Relaxed structures from a DFT study of Nb on Mg's site in MgZnO2 (Pmc21)

They can include metastable forms and reference structures, such as a clean host or a free molecule. Learned potentials proposed many of the starting structures, and made any amorphous part.

A periodic cell (Mg15NbO32Zn16, charge +3), relaxed in r2SCAN:
64
Lattice="-6.5291 5.614 5.1527 -6.5291 5.614 -5.1527 -6.5291 -5.614 5.1527" pbc="T T T"
Mg -6.527 4.594 -2.48
O -8.181 3.741 -2
O -4.872 3.741 -2.001
O -9.806 6.529 -1.977
Mg -9.709 0.943 -0.011
Mg -3.343 0.943 -0.01
Mg -6.526 0.984 0.01
Zn -8.158 3.746 -0.014
Zn -4.893 3.746 -0.014
Zn -11.411 3.884 -0.037
Mg -13.055 6.573 0.018
Mg -9.795 6.553 0.001
Zn -11.281 9.266 -0.041
Nb -13.053 0.935 0.06
O -11.481 1.822 0.554
O -8.154 1.888 0.609
O -4.898 1.888 0.609
O -13.055 4.676 0.621
O -9.786 4.687 0.608
O -6.526 4.737 0.55
O -11.419 7.463 0.607
O -13.056 10.379 0.599
Mg -6.526 4.587 2.495
Mg -9.784 -0.953 2.579
Mg -3.269 -0.955 2.578
Mg -6.525 -0.941 2.558
Zn -8.13 1.867 2.587
Zn -4.922 1.866 2.587
Mg -13.055 4.671 2.598
Mg -9.78 4.658 2.573
Zn -14.679 7.467 2.596
Zn -11.432 7.466 2.596
Zn -14.742 1.894 2.726
Zn -11.368 1.894 2.728
O -13.056 0.917 3.027
O -8.142 -1.879 3.167
O -4.911 -1.881 3.168
O -9.775 0.916 3.177
O -6.526 0.907 3.206
O -14.694 3.762 3.155
O -11.416 3.763 3.156
O -8.142 3.77 3.175
O -4.909 3.769 3.175
O -16.343 6.524 3.19
O -13.055 6.533 3.193
O -9.767 6.524 3.191
Zn -8.171 -1.73 5.116
Mg -13.055 0.967 5.066
Zn -8.299 3.653 5.112
Mg -9.787 0.941 5.155
Zn -14.668 3.776 5.15
Zn -11.443 3.776 5.151
O -8.099 -3.793 5.704
O -14.672 1.86 5.7
O -11.439 1.86 5.702
O -13.055 4.718 5.749
O -9.795 -0.926 5.76
O -8.162 1.849 5.76
O -16.32 4.713 5.763
O -9.791 4.712 5.762
Zn -14.817 1.934 7.635
Zn -11.3 1.931 7.638
Mg -9.801 -0.956 7.725
O -13.052 0.892 8.499

A periodic cell (Mg15NbO32Zn16, charge +1, atomic moments summing to 1.4 μB), relaxed in r2SCAN with forces of up to 0.18 eV/Å left:
64
Lattice="-6.5291 5.614 5.1527 -6.5291 5.614 -5.1527 -6.5291 -5.614 5.1527" pbc="T T T"
Mg -6.532 4.558 -2.495
O -8.189 3.735 -1.984
O -4.873 3.735 -1.987
O -9.804 6.524 -1.961
Zn -11.417 3.889 -0.06
Zn -11.32 9.281 -0.053
Mg -9.726 0.966 -0.02
Mg -6.519 0.975 -0.008
Mg -3.294 0.964 -0.02
Zn -4.891 3.746 0.005
Zn -8.164 3.752 0.006
Mg -13.06 6.578 0.009
Mg -9.779 6.571 0.012
Nb -12.985 0.877 0.248
O -11.393 1.949 0.585
O -8.144 1.88 0.593
O -4.89 1.874 0.591
O -13.061 4.702 0.614
O -9.784 4.708 0.605
O -6.526 4.742 0.557
O -11.417 7.465 0.594
O -13.098 10.213 0.608
Mg -6.529 4.642 2.527
Mg -9.789 -0.958 2.573
Mg -3.27 -0.954 2.569
Mg -6.532 -0.94 2.557
Zn -14.761 1.909 2.646
Zn -8.139 1.862 2.575
Zn -4.91 1.86 2.574
Mg -13.061 4.674 2.588
Mg -9.79 4.674 2.567
Zn -14.696 7.469 2.581
Zn -11.415 7.466 2.584
Zn -11.345 1.921 2.688
O -13.046 0.902 2.967
O -8.15 -1.873 3.142
O -4.909 -1.874 3.134
O -8.157 3.759 3.139
O -4.906 3.758 3.147
O -9.774 0.91 3.19
O -6.526 0.914 3.195
O -14.695 3.768 3.175
O -11.42 3.781 3.176
O -16.344 6.532 3.18
O -13.057 6.543 3.177
O -9.768 6.535 3.177
Mg -13.059 0.968 5.037
Zn -8.166 -1.775 5.106
Zn -8.289 3.657 5.091
Mg -9.801 0.938 5.166
Zn -14.681 3.763 5.17
Zn -11.443 3.77 5.175
O -8.146 -3.719 5.733
O -8.174 1.844 5.747
O -14.658 1.859 5.722
O -11.451 1.856 5.711
O -13.064 4.723 5.749
O -9.794 -0.923 5.763
O -16.341 4.727 5.754
O -9.787 4.719 5.753
Mg -9.797 -0.949 7.726
Zn -14.691 1.87 7.711
Zn -11.406 1.873 7.692
O -13.051 0.88 8.515

A periodic cell (Mg15NbO32Zn16, charge +2, atomic moments summing to 0.8 μB), relaxed in r2SCAN with forces of up to 0.13 eV/Å left:
64
Lattice="-6.5291 5.614 5.1527 -6.5291 5.614 -5.1527 -6.5291 -5.614 5.1527" pbc="T T T"
Mg -6.531 4.573 -2.52
O -8.183 3.742 -1.984
O -4.878 3.741 -1.989
O -9.808 6.527 -1.954
Zn -11.412 3.88 -0.058
Mg -9.714 0.961 -0.022
Mg -6.517 0.974 -0.004
Mg -3.303 0.955 -0.017
Zn -8.161 3.75 0.003
Zn -4.897 3.743 0.001
Mg -13.064 6.573 0.014
Mg -9.788 6.567 0.017
Zn -11.343 9.287 -0.032
Nb -12.999 0.929 0.181
O -11.399 1.928 0.546
O -8.139 1.88 0.596
O -4.89 1.875 0.598
O -13.062 4.684 0.609
O -9.787 4.702 0.605
O -6.525 4.734 0.568
O -11.424 7.467 0.604
O -13.124 10.275 0.592
Mg -6.523 4.636 2.536
Mg -9.786 -0.964 2.577
Mg -3.265 -0.95 2.567
Mg -6.53 -0.941 2.56
Zn -8.138 1.866 2.575
Zn -4.911 1.864 2.58
Mg -13.059 4.671 2.587
Mg -9.788 4.665 2.568
Zn -14.687 7.475 2.583
Zn -11.417 7.47 2.592
Zn -14.764 1.915 2.681
Zn -11.357 1.908 2.679
O -13.05 0.912 2.985
O -4.905 -1.87 3.137
O -8.154 3.759 3.147
O -8.145 -1.884 3.16
O -9.779 0.911 3.176
O -6.527 0.914 3.199
O -14.696 3.775 3.18
O -11.422 3.766 3.168
O -4.904 3.757 3.17
O -16.337 6.533 3.176
O -13.052 6.54 3.179
O -9.757 6.535 3.176
Zn -8.169 -1.793 5.124
Mg -13.056 0.96 5.051
Zn -8.279 3.662 5.099
Mg -9.796 0.934 5.155
Zn -14.684 3.772 5.17
Zn -11.442 3.768 5.167
O -8.176 1.844 5.749
O -14.661 1.862 5.714
O -11.445 1.855 5.704
O -9.795 4.71 5.75
O -8.155 -3.759 5.779
O -9.793 -0.932 5.757
O -16.348 4.719 5.756
O -13.064 4.715 5.75
Mg -9.801 -0.95 7.724
Zn -14.708 1.882 7.688
Zn -11.368 1.896 7.671
O -13.018 0.891 8.485

A periodic cell (Mg15NbO32Zn16, charge -1, atomic moments summing to 1.5 μB), relaxed in r2SCAN with forces of up to 0.30 eV/Å left:
64
Lattice="-6.5291 5.614 5.1527 -6.5291 5.614 -5.1527 -6.5291 -5.614 5.1527" pbc="T T T"
Mg -9.763 4.691 -2.599
Mg -6.531 4.592 -2.455
O -8.186 3.711 -1.97
O -4.877 3.717 -1.976
O -9.812 6.546 -1.955
O -11.277 1.961 -0.185
Mg -9.664 0.921 -0.128
Zn -11.41 3.904 -0.103
Mg -3.307 0.945 -0.032
Mg -6.507 0.962 -0.019
Zn -4.907 3.745 0.013
Zn -8.164 3.751 0.025
Mg -9.777 6.58 0.015
Zn -11.362 9.336 -0.005
Nb -12.939 1.009 0.336
O -8.13 1.862 0.584
O -4.894 1.865 0.596
O -13.058 4.718 0.602
O -9.785 4.72 0.618
O -6.527 4.697 0.648
O -11.425 7.475 0.573
O -13.074 10.244 0.689
Mg -6.557 -0.916 2.525
Zn -11.5 1.813 2.534
Zn -14.629 7.463 2.543
Mg -9.823 -0.906 2.582
Zn -8.206 1.862 2.579
Zn -4.917 1.867 2.584
Mg -13.033 4.617 2.581
Mg -9.809 4.631 2.583
Mg -6.533 4.674 2.613
Zn -11.411 7.463 2.562
Zn -14.71 1.879 2.663
O -8.176 -1.838 3.137
O -4.902 -1.738 3.059
O -16.217 6.465 3.06
O -9.825 0.944 3.24
O -6.555 0.935 3.17
O -11.414 3.703 3.196
O -14.69 3.752 3.167
O -8.159 3.754 3.154
O -4.9 3.761 3.176
O -13.021 6.5 3.17
O -9.796 6.508 3.171
O -13.173 0.828 3.277
Zn -8.162 -1.785 5.105
Mg -6.532 0.968 5.131
Zn -8.213 3.711 5.116
Mg -13.06 0.959 5.227
Mg -9.824 0.967 5.217
Zn -14.684 3.746 5.16
Zn -11.428 3.72 5.189
O -8.218 -3.72 5.741
O -9.8 -0.931 5.738
O -8.153 1.863 5.716
O -13.064 4.715 5.721
O -9.774 4.714 5.743
O -14.693 1.877 5.777
O -11.446 1.862 5.847
O -16.314 4.724 5.756
Mg -9.787 -0.998 7.692
Zn -14.696 1.871 7.762
Zn -11.379 1.902 7.879
O -13.098 0.91 8.471

A periodic cell (Mg15NbO32Zn16, charge +2, atomic moments summing to 0.8 μB), relaxed in r2SCAN with forces of up to 0.16 eV/Å left:
64
Lattice="-6.5291 5.614 5.1527 -6.5291 5.614 -5.1527 -6.5291 -5.614 5.1527" pbc="T T T"
Mg -6.528 4.572 -2.521
O -8.18 3.727 -1.993
O -4.878 3.727 -1.988
O -9.804 6.509 -1.983
Mg -9.753 0.944 -0.004
Mg -3.335 0.948 -0.012
Mg -6.538 0.958 0
Zn -8.161 3.73 -0.002
Zn -4.895 3.739 -0.001
Zn -11.42 3.811 -0.014
Mg -9.793 6.531 -0.004
Mg -13.054 6.563 0.015
Zn -11.303 9.262 -0.048
Nb -13.101 0.917 0.124
O -11.445 1.836 0.644
O -8.164 1.863 0.602
O -4.914 1.868 0.596
O -13.056 4.676 0.61
O -9.792 4.668 0.606
O -6.533 4.712 0.568
O -11.41 7.442 0.599
O -12.982 10.274 0.585
Mg -6.537 4.599 2.528
Mg -9.793 -0.968 2.569
Mg -6.529 -0.961 2.563
Mg -3.274 -0.98 2.58
Zn -8.144 1.843 2.584
Zn -4.918 1.849 2.574
Mg -9.787 4.644 2.574
Mg -13.059 4.655 2.587
Zn -14.705 7.453 2.599
Zn -11.439 7.458 2.588
Zn -14.747 1.888 2.674
Zn -11.367 1.884 2.701
O -13.069 0.896 3.035
O -8.155 -1.889 3.139
O -4.915 -1.903 3.171
O -9.777 0.894 3.198
O -6.527 0.895 3.199
O -14.696 3.75 3.164
O -8.156 3.736 3.175
O -4.903 3.741 3.151
O -11.422 3.754 3.176
O -16.367 6.519 3.189
O -13.07 6.522 3.183
O -9.791 6.511 3.185
Zn -8.178 -1.748 5.098
Mg -13.065 0.944 5.073
Zn -8.246 3.664 5.126
Mg -9.796 0.94 5.169
Zn -14.674 3.752 5.16
Zn -11.432 3.759 5.163
O -8.168 -3.699 5.69
O -14.681 1.842 5.705
O -11.451 1.85 5.716
O -9.802 -0.923 5.761
O -8.164 1.842 5.761
O -16.316 4.697 5.752
O -13.052 4.697 5.752
O -9.771 4.704 5.76
Mg -9.801 -0.964 7.724
Zn -14.777 1.881 7.666
Zn -11.402 1.873 7.683
O -13.119 0.861 8.45

A periodic cell (Mg39NbO80Zn40, charge +3), relaxed in r2SCAN with forces of up to 0.18 eV/Å left:
160
Lattice="13.0582 0 0 6.5291 5.614 -10.3053 6.5291 11.228 5.1527" pbc="T T T"
Mg 9.813 4.634 -7.707
Mg 13.059 4.648 -7.726
Mg 16.304 4.633 -7.708
Zn 11.457 7.502 -7.706
Zn 14.66 7.5 -7.706
Mg 9.816 10.302 -7.719
Mg 13.057 10.289 -7.73
Mg 16.295 10.301 -7.718
Mg 19.584 10.311 -7.702
Mg 6.53 4.587 -7.591
Zn 8.217 7.515 -7.51
Zn 17.9 7.511 -7.505
O 6.531 6.526 -7.241
O 17.946 9.389 -7.167
O 21.224 9.391 -7.166
O 9.811 6.517 -7.13
O 13.058 6.515 -7.118
O 16.305 6.515 -7.129
O 11.429 9.375 -7.138
O 14.683 9.373 -7.138
O 13.055 12.163 -7.119
O 16.308 12.166 -7.118
O 19.584 12.173 -7.131
O 22.861 12.166 -7.118
Zn 11.442 3.743 -5.173
Zn 14.677 3.739 -5.174
Mg 6.53 6.547 -5.165
Mg 13.058 12.16 -5.152
Mg 19.587 12.198 -5.161
Zn 14.856 14.861 -5.191
Zn 24.322 14.86 -5.194
Zn 4.87 3.711 -5.139
Zn 8.19 3.71 -5.136
Mg 9.827 6.547 -5.135
Mg 16.29 6.546 -5.133
Mg 13.058 6.561 -5.146
Zn 8.166 9.371 -5.138
Zn 11.435 9.35 -5.145
Zn 14.675 9.351 -5.144
Zn 17.943 9.371 -5.138
Mg 9.79 12.158 -5.147
Mg 16.326 12.158 -5.147
Zn 17.982 14.97 -5.144
Zn 21.198 14.97 -5.148
O 6.53 4.672 -4.611
O 8.166 7.459 -4.637
O 11.436 7.468 -4.558
O 14.681 7.468 -4.559
O 17.952 7.459 -4.637
O 9.796 10.295 -4.557
O 16.316 10.295 -4.556
O 19.584 10.313 -4.588
O 11.432 13.074 -4.553
O 14.684 13.074 -4.553
O 17.945 13.095 -4.579
O 21.229 13.095 -4.58
O 9.812 4.672 -4.548
O 13.06 4.68 -4.544
O 16.306 4.671 -4.548
O 13.056 10.304 -4.539
O 16.315 15.94 -4.527
O 19.59 15.943 -4.542
O 22.863 15.941 -4.528
O 13.059 16.001 -4.516
Zn 11.266 1.942 -2.651
Zn 4.916 1.863 -2.579
Zn 8.134 1.861 -2.579
Zn 14.845 1.94 -2.649
Mg 6.528 4.648 -2.617
Mg 9.783 4.673 -2.581
Mg 13.057 4.67 -2.589
Mg 16.331 4.673 -2.581
Zn 8.162 7.477 -2.616
Zn 11.434 7.49 -2.57
Zn 14.678 7.49 -2.571
Zn 17.956 7.477 -2.615
Mg 9.798 10.254 -2.584
Mg 13.058 10.261 -2.568
Mg 16.318 10.254 -2.584
Mg 19.587 10.263 -2.612
Zn 11.423 13.06 -2.558
Zn 14.695 13.061 -2.558
Zn 17.958 13.08 -2.598
Zn 21.218 13.079 -2.599
O 4.893 3.745 -2.003
O 8.163 3.744 -2.005
O 11.432 3.738 -1.963
O 14.682 3.738 -1.964
O 6.529 6.521 -2.025
O 9.79 6.533 -1.985
O 13.057 6.516 -1.952
O 16.325 6.534 -1.987
O 8.155 9.352 -2.023
O 11.426 9.362 -1.98
O 14.69 9.362 -1.98
O 17.961 9.352 -2.023
O 9.783 12.13 -1.99
O 13.059 12.138 -1.964
O 16.334 12.129 -1.99
O 19.588 12.131 -2.007
O 11.406 14.956 -1.989
O 14.713 14.955 -1.988
O 17.967 14.957 -1.991
O 21.209 14.957 -1.992
Mg 19.588 12.176 -0.056
Mg 3.354 0.936 0.008
Mg 9.706 0.937 0.008
Mg 6.53 0.972 0.017
Zn 4.926 3.764 -0.012
Zn 8.132 3.763 -0.015
Zn 11.395 3.914 -0.015
Zn 14.716 3.914 -0.017
Mg 6.53 6.586 -0.043
Mg 9.772 6.605 -0.011
Mg 13.058 6.609 0.017
Mg 16.343 6.604 -0.013
Zn 8.163 9.368 -0.04
Zn 11.43 9.358 0.005
Zn 14.693 9.358 0.005
Zn 17.957 9.367 -0.039
Mg 9.792 12.163 -0.031
Mg 13.059 12.163 0.007
Mg 16.327 12.164 -0.031
Nb 13.059 0.94 0.089
O 1.577 1.823 0.571
O 11.482 1.823 0.571
O 4.904 1.891 0.605
O 8.156 1.891 0.605
O 3.284 4.712 0.605
O 6.529 4.725 0.599
O 9.771 4.713 0.606
O 13.056 4.691 0.617
O 8.144 7.499 0.581
O 11.411 7.473 0.597
O 14.705 7.472 0.597
O 17.972 7.498 0.579
O 9.783 10.308 0.596
O 13.061 10.299 0.617
O 16.338 10.309 0.596
O 19.589 10.331 0.595
O 11.414 13.064 0.595
O 14.705 13.063 0.595
O 17.971 13.071 0.593
O 21.206 13.069 0.594
Mg 6.529 10.187 2.52
Zn 4.899 7.471 2.556
Zn 8.152 7.473 2.558
Zn 11.413 7.499 2.584
Zn 14.696 7.499 2.586
Mg 9.801 10.266 2.553
Mg 13.057 10.265 2.584
Mg 16.316 10.267 2.552
O 8.157 9.386 3.184
O 11.416 9.381 3.182
O 14.7 9.382 3.18
O 17.959 9.385 3.182
O 9.781 12.134 3.212
O 13.055 12.139 3.199
O 16.332 12.135 3.211
O 19.586 12.102 3.38

A periodic cell (Mg39NbO80Zn40, charge +1, atomic moments summing to 1.4 μB), relaxed in r2SCAN with forces of up to 0.14 eV/Å left:
160
Lattice="13.0582 0 0 6.5291 5.614 -10.3053 6.5291 11.228 5.1527" pbc="T T T"
Mg 6.528 4.548 -7.657
Mg 9.808 4.642 -7.722
Mg 16.306 4.639 -7.723
Mg 13.058 4.651 -7.728
Zn 11.454 7.501 -7.724
Zn 14.673 7.496 -7.724
Mg 9.81 10.298 -7.737
Mg 13.06 10.281 -7.734
Mg 16.307 10.294 -7.737
Mg 19.585 10.305 -7.719
Zn 8.247 7.53 -7.605
Zn 17.878 7.525 -7.632
O 6.535 6.509 -7.347
O 17.949 9.393 -7.153
O 21.224 9.401 -7.152
O 9.823 6.516 -7.126
O 13.062 6.523 -7.128
O 16.304 6.514 -7.128
O 11.426 9.376 -7.144
O 14.691 9.372 -7.145
O 13.056 12.15 -7.125
O 16.313 12.155 -7.125
O 19.58 12.168 -7.129
O 22.852 12.158 -7.127
Mg 6.529 6.555 -5.253
Zn 4.874 3.72 -5.152
Zn 8.186 3.72 -5.152
Zn 11.44 3.731 -5.161
Zn 14.676 3.729 -5.159
Mg 13.06 6.566 -5.157
Mg 13.056 12.163 -5.157
Mg 16.33 12.158 -5.156
Mg 19.583 12.199 -5.16
Mg 22.838 12.159 -5.158
Zn 14.809 14.875 -5.2
Zn 24.357 14.874 -5.202
Zn 17.961 14.98 -5.156
Zn 21.205 14.982 -5.159
Mg 9.819 6.551 -5.144
Mg 16.302 6.551 -5.146
Zn 8.158 9.367 -5.144
Zn 11.426 9.356 -5.149
Zn 14.684 9.354 -5.15
Zn 17.949 9.364 -5.145
O 6.53 4.694 -4.633
O 9.807 4.678 -4.558
O 13.058 4.693 -4.556
O 16.31 4.678 -4.558
O 8.153 7.454 -4.647
O 11.433 7.473 -4.568
O 14.687 7.471 -4.569
O 17.966 7.454 -4.641
O 19.584 10.318 -4.572
O 11.419 13.057 -4.56
O 14.693 13.058 -4.558
O 17.944 13.099 -4.576
O 21.223 13.099 -4.579
O 13.046 15.822 -4.561
O 9.79 10.297 -4.547
O 13.057 10.302 -4.544
O 16.321 10.296 -4.546
O 19.583 15.939 -4.548
O 22.86 15.946 -4.544
O 16.304 15.951 -4.543
Zn 4.905 1.865 -2.577
Zn 8.161 1.863 -2.578
Zn 11.409 1.869 -2.572
Zn 14.712 1.871 -2.574
Mg 6.529 4.656 -2.639
Mg 9.793 4.652 -2.59
Mg 13.057 4.667 -2.595
Mg 16.324 4.653 -2.59
Zn 8.152 7.467 -2.631
Zn 11.427 7.484 -2.58
Zn 14.683 7.483 -2.58
Zn 17.962 7.467 -2.627
Mg 9.791 10.256 -2.575
Mg 13.058 10.259 -2.573
Mg 16.325 10.255 -2.574
Mg 19.586 10.26 -2.6
Zn 11.411 13.051 -2.568
Zn 14.703 13.053 -2.565
Zn 17.956 13.083 -2.59
Zn 21.215 13.083 -2.593
O 11.436 3.74 -1.994
O 14.68 3.741 -1.99
O 4.903 3.753 -2.013
O 8.155 3.752 -2.015
O 6.529 6.517 -2.016
O 9.786 6.525 -2.002
O 13.055 6.523 -1.968
O 16.326 6.526 -2
O 8.154 9.342 -2.019
O 17.962 9.342 -2.017
O 11.424 9.36 -1.987
O 14.691 9.359 -1.988
O 9.775 12.127 -1.969
O 13.057 12.135 -1.971
O 16.338 12.127 -1.97
O 19.586 12.129 -1.995
O 11.4 14.946 -1.997
O 14.715 14.948 -1.998
O 17.962 14.962 -1.992
O 21.21 14.96 -1.99
Mg 3.321 0.967 -0.001
Mg 6.535 0.968 0.002
Mg 9.754 0.962 -0.004
Zn 4.921 3.768 -0.021
Zn 8.146 3.763 -0.024
Zn 11.413 3.854 -0.03
Zn 14.708 3.875 -0.027
Mg 6.531 6.577 -0.04
Mg 9.78 6.592 -0.027
Mg 13.056 6.598 0.002
Mg 16.338 6.596 -0.026
Zn 8.161 9.366 -0.028
Zn 11.428 9.363 0.002
Zn 14.696 9.363 0.001
Zn 17.965 9.365 -0.026
Mg 9.782 12.178 -0.002
Mg 13.059 12.172 0.002
Mg 16.338 12.177 -0.002
Mg 19.588 12.175 -0.036
Nb 13.086 0.863 0.255
O 1.64 1.927 0.608
O 4.91 1.889 0.59
O 8.163 1.885 0.589
O 11.438 1.911 0.597
O 3.286 4.719 0.593
O 6.535 4.716 0.598
O 9.781 4.715 0.592
O 13.056 4.711 0.61
O 8.151 7.487 0.568
O 11.413 7.476 0.582
O 14.702 7.475 0.581
O 17.969 7.486 0.567
O 9.786 10.311 0.596
O 13.061 10.305 0.606
O 16.336 10.31 0.593
O 19.591 10.325 0.608
O 11.42 13.073 0.589
O 14.7 13.073 0.587
O 17.978 13.074 0.617
O 21.198 13.072 0.618
Zn 4.898 7.465 2.549
Zn 8.153 7.469 2.55
Zn 11.412 7.493 2.572
Zn 14.689 7.493 2.572
Mg 6.527 10.23 2.558
Mg 9.796 10.274 2.56
Mg 13.056 10.271 2.576
Mg 16.317 10.271 2.556
O 8.163 9.366 3.156
O 11.418 9.378 3.167
O 14.693 9.377 3.164
O 17.949 9.363 3.153
O 9.781 12.144 3.197
O 13.06 12.144 3.185
O 16.337 12.14 3.193
O 19.587 12.094 3.371

A periodic cell (Mg39NbO80Zn40, charge +2, atomic moments summing to 0.8 μB), relaxed in r2SCAN with forces of up to 0.12 eV/Å left:
160
Lattice="13.0582 0 0 6.5291 5.614 -10.3053 6.5291 11.228 5.1527" pbc="T T T"
Mg 9.806 4.642 -7.722
Mg 16.298 4.635 -7.722
Mg 13.055 4.652 -7.73
Zn 11.459 7.505 -7.722
Zn 14.671 7.497 -7.723
Mg 9.813 10.303 -7.734
Mg 13.06 10.286 -7.731
Mg 16.303 10.297 -7.73
Mg 19.582 10.305 -7.716
Mg 6.522 4.555 -7.648
Zn 8.24 7.527 -7.589
Zn 17.872 7.52 -7.619
O 6.538 6.517 -7.334
O 17.947 9.39 -7.155
O 21.224 9.396 -7.161
O 9.818 6.521 -7.135
O 13.06 6.523 -7.126
O 16.3 6.51 -7.125
O 11.426 9.378 -7.143
O 14.688 9.372 -7.141
O 13.053 12.158 -7.122
O 16.308 12.161 -7.122
O 19.578 12.168 -7.13
O 22.851 12.164 -7.126
Zn 4.873 3.719 -5.153
Zn 8.188 3.719 -5.153
Zn 11.441 3.732 -5.166
Zn 14.676 3.735 -5.164
Mg 6.528 6.556 -5.239
Mg 13.059 6.566 -5.154
Mg 13.05 12.165 -5.154
Mg 16.32 12.164 -5.152
Mg 19.577 12.199 -5.16
Mg 22.834 12.161 -5.156
Zn 14.788 14.884 -5.183
Zn 24.341 14.874 -5.206
Zn 17.954 14.978 -5.156
Zn 21.194 14.977 -5.159
Mg 9.822 6.549 -5.144
Mg 16.298 6.551 -5.143
Zn 8.159 9.369 -5.144
Zn 11.427 9.357 -5.148
Zn 14.68 9.355 -5.147
Zn 17.943 9.367 -5.144
O 6.531 4.692 -4.633
O 9.809 4.676 -4.557
O 13.056 4.69 -4.555
O 16.31 4.677 -4.559
O 8.156 7.456 -4.647
O 11.432 7.474 -4.567
O 14.684 7.473 -4.565
O 17.963 7.457 -4.641
O 9.788 10.297 -4.552
O 19.582 10.316 -4.578
O 11.414 13.061 -4.56
O 14.682 13.07 -4.555
O 17.938 13.101 -4.577
O 21.216 13.097 -4.58
O 19.573 15.939 -4.551
O 13.054 10.305 -4.542
O 16.318 10.3 -4.548
O 12.986 15.873 -4.543
O 22.843 15.935 -4.542
O 16.29 15.956 -4.544
Zn 4.916 1.87 -2.588
Zn 8.164 1.864 -2.582
Zn 11.4 1.881 -2.586
Zn 14.752 1.896 -2.596
Mg 6.535 4.658 -2.635
Mg 9.795 4.653 -2.586
Mg 13.056 4.668 -2.595
Mg 16.332 4.667 -2.593
Zn 8.157 7.47 -2.628
Zn 11.427 7.486 -2.578
Zn 14.68 7.487 -2.577
Zn 17.963 7.475 -2.624
Mg 9.791 10.256 -2.578
Mg 13.056 10.259 -2.572
Mg 16.322 10.258 -2.574
Mg 19.587 10.262 -2.604
Zn 11.412 13.055 -2.57
Zn 14.698 13.056 -2.562
Zn 17.956 13.084 -2.592
Zn 21.215 13.083 -2.596
O 8.16 3.749 -2.012
O 11.439 3.736 -1.979
O 4.905 3.755 -2.016
O 14.688 3.754 -1.994
O 6.531 6.522 -2.019
O 9.787 6.526 -1.998
O 13.054 6.523 -1.964
O 16.328 6.536 -1.999
O 8.153 9.345 -2.018
O 17.962 9.349 -2.016
O 11.423 9.36 -1.985
O 14.69 9.361 -1.985
O 9.776 12.129 -1.977
O 13.055 12.136 -1.972
O 16.336 12.132 -1.974
O 19.585 12.131 -1.998
O 11.395 14.948 -1.995
O 14.712 14.953 -2
O 17.959 14.963 -1.995
O 21.203 14.958 -1.991
Mg 9.747 0.944 -0.011
Mg 3.359 0.961 -0.013
Mg 6.544 0.969 0.001
Zn 4.929 3.773 -0.026
Zn 8.148 3.759 -0.02
Zn 11.41 3.837 -0.019
Zn 14.715 3.912 -0.039
Mg 6.534 6.581 -0.04
Mg 9.778 6.59 -0.02
Mg 13.052 6.598 0.006
Mg 16.343 6.607 -0.024
Zn 8.159 9.367 -0.029
Zn 11.426 9.361 0.004
Zn 14.693 9.36 0.003
Zn 17.966 9.37 -0.025
Mg 9.787 12.174 -0.011
Mg 13.062 12.17 0
Mg 16.339 12.175 -0.007
Mg 19.593 12.176 -0.041
Nb 13.139 0.911 0.233
O 1.671 1.937 0.561
O 4.925 1.897 0.592
O 8.169 1.883 0.591
O 11.432 1.853 0.613
O 3.294 4.726 0.594
O 6.54 4.72 0.6
O 9.787 4.705 0.598
O 13.053 4.699 0.61
O 8.152 7.491 0.577
O 11.411 7.475 0.587
O 14.699 7.472 0.583
O 17.974 7.494 0.572
O 9.783 10.31 0.597
O 13.058 10.304 0.607
O 16.334 10.309 0.59
O 19.593 10.329 0.615
O 11.421 13.072 0.584
O 14.703 13.072 0.586
O 17.981 13.073 0.611
O 21.205 13.075 0.608
Zn 4.897 7.475 2.553
Zn 8.149 7.478 2.558
Zn 11.41 7.495 2.575
Zn 14.687 7.494 2.573
Mg 6.529 10.243 2.565
Mg 9.792 10.272 2.559
Mg 13.053 10.27 2.575
Mg 16.313 10.269 2.552
O 8.156 9.376 3.177
O 11.414 9.379 3.17
O 14.69 9.377 3.166
O 17.95 9.374 3.154
O 9.793 12.145 3.19
O 13.065 12.145 3.183
O 16.345 12.138 3.186
O 19.616 12.122 3.375

A periodic cell (Mg15NbO32Zn16, charge +3), relaxed in HSE06 with forces of up to 0.11 eV/Å left:
64
Lattice="-6.5291 5.614 5.1527 -6.5291 5.614 -5.1527 -6.5291 -5.614 5.1527" pbc="T T T"
Mg -9.79 4.666 -2.577
Mg -6.526 4.607 -2.47
O -8.174 3.744 -1.997
O -4.878 3.744 -1.997
O -9.799 6.535 -1.977
Nb -13.054 0.934 0.048
Mg -9.702 0.933 -0.017
Mg -3.35 0.933 -0.017
Mg -6.526 0.978 0.007
Zn -8.16 3.74 -0.012
Zn -4.892 3.74 -0.012
Zn -11.411 3.889 -0.041
Mg -9.792 6.55 0.002
Mg -13.055 6.577 0.013
Zn -11.276 9.258 -0.046
O -11.49 1.81 0.549
O -8.155 1.883 0.605
O -4.897 1.883 0.605
O -13.055 4.677 0.611
O -9.786 4.684 0.604
O -6.526 4.725 0.561
O -11.416 7.463 0.604
O -13.055 10.4 0.603
Mg -6.526 4.572 2.505
Mg -9.792 -0.947 2.576
Mg -6.526 -0.938 2.559
Zn -8.134 1.862 2.581
Zn -4.918 1.862 2.58
Mg -13.055 4.673 2.593
Mg -9.784 4.661 2.57
Zn -14.672 7.472 2.592
Zn -11.439 7.472 2.592
Zn -14.737 1.899 2.74
Zn -11.374 1.9 2.739
O -13.055 0.926 3.051
O -8.149 -1.874 3.167
O -4.904 -1.874 3.167
O -9.782 0.921 3.177
O -6.526 0.913 3.2
O -14.694 3.762 3.16
O -11.416 3.763 3.16
O -8.149 3.762 3.176
O -4.902 3.761 3.176
O -16.338 6.532 3.184
O -13.055 6.535 3.189
O -9.773 6.532 3.184
Zn -8.171 -1.724 5.112
Mg -13.055 0.96 5.092
Zn -8.304 3.645 5.107
Mg -9.789 0.937 5.155
Zn -14.663 3.778 5.151
Zn -11.447 3.777 5.152
O -8.091 -3.804 5.701
O -14.675 1.864 5.708
O -11.436 1.864 5.708
O -9.795 -0.93 5.756
O -8.165 1.849 5.757
O -16.321 4.705 5.757
O -13.055 4.714 5.751
O -9.789 4.704 5.757
Zn -14.827 1.945 7.637
Zn -11.286 1.943 7.639
Mg -9.798 -0.953 7.723
O -13.053 0.882 8.504
